Calculated properties

r2SCAN-D4//ωB97X-D3(BJ) run on reaction CrO₂I₂(g) + e⁻ → CrO₂I⁺(g) + I(g) + 2e⁻ (remark: not checked against measurements; the double hybrid and the other functionals disagree; includes a large, rough spin-orbit shift; a ground state's spin is unsure) finished: reaction threshold energy from thermochemistry at 0 K = 11.81 eV